Calculated properties

5-layer stack of BN in Ab Ba Ac Ca Ac stacking, registry given bottom first, anions in caps by optB86b-vdW (remark: not checked against measurements) -> ΔV (electrostatic potential averaged over atomic sites, layer 2 − layer 1, counted from the bottom) 25.9 mV, ΔV (electrostatic potential averaged over atomic sites, layer 3 − layer 2, counted from the bottom) 141.9 mV, ΔV (electrostatic potential averaged over atomic sites, layer 4 − layer 3, counted from the bottom) 3.6 mV, ΔV (electrostatic potential averaged over atomic sites, layer 5 − layer 4, counted from the bottom) -23.7 mV
few-layer WSe₂ (N = 4, stacking order AbA BcB AbA BcB), registry given bottom first, anions in caps by DFT-LDA (remark: not checked against measurements) -> ΔV (electrostatic potential averaged over atomic sites, layer 2 − layer 1, counted from the bottom) -49.3 mV, ΔV (electrostatic potential averaged over atomic sites, layer 3 − layer 2, counted from the bottom) 60.7 mV, ΔV (electrostatic potential averaged over atomic sites, layer 4 − layer 3, counted from the bottom) -76.0 mV